First-principles data

We ran r2SCAN+rVV10 on a surface Si atom (bonded to 4 O; 2.8 Å below the surface's top heavy atom; one of 7 alike) of SiO$_{2}$(0001) (α-quartz, 9.7 geminal silanols/nm²) and found that its shortest Si–O bond length is 1.61 Å and its maximum Si–O bond length is 1.62 Å.